First-principles data

Crystal	Symmetry	Case	Functional	Result
Ti2NbC3	P-3m1	spin-orbit: if heavy	r2SCAN with the coupling to phonons	Sommerfeld coefficient γ (r2SCAN, SOC-corrected where applicable) 5.63 mJ/(mol K²)
Nb13Ge3	Fm-3	spin-orbit: if heavy	r2SCAN with the coupling to phonons	Sommerfeld coefficient γ (r2SCAN, SOC-corrected where applicable) 82.42 mJ/(mol K²)
Ti4N5	I4/m	spin-orbit: if heavy	r2SCAN with the coupling to phonons	Sommerfeld coefficient γ (r2SCAN, SOC-corrected where applicable) 9.39 mJ/(mol K²)
Ba2Ni2Cu	R-3m	spin-orbit: if heavy	r2SCAN with the coupling to phonons	Sommerfeld coefficient γ (r2SCAN, SOC-corrected where applicable) 7.98 mJ/(mol K²)
MgScS2	R-3m	spin-orbit: if heavy	r2SCAN with the coupling to phonons	Sommerfeld coefficient γ (r2SCAN, SOC-corrected where applicable) 5.44 mJ/(mol K²)
Ti3Ru2RhSiP2	Amm2	spin-orbit: if heavy	r2SCAN with the coupling to phonons	Sommerfeld coefficient γ (r2SCAN, SOC-corrected where applicable) 20.99 mJ/(mol K²)
Zr4MoTc7	P-3m1	spin-orbit: if heavy	r2SCAN with the coupling to phonons	Sommerfeld coefficient γ (r2SCAN, SOC-corrected where applicable) 61.77 mJ/(mol K²)
HfTa2C3	Immm	-	Eliashberg theory (on r2SCAN's linear response, with PBEsol's spin-orbit correction)	Sommerfeld coefficient γ (r2SCAN, SOC-corrected where applicable) 6.21 mJ/(mol K²); superconducting transition temperature from anisotropic Eliashberg theory in r2SCAN, including any correction for spin-orbit coupling 5.7 K; electron-phonon coupling constant λ 0.68; superconducting Tc within the isotropic approximation to Eliashberg theory 5.6 K; relative spread of the superconducting gap over the Fermi surface (r2SCAN, with any SOC correction) 28 %; r2SCAN London penetration depth λL in the clean limit, including any SOC correction 38 nm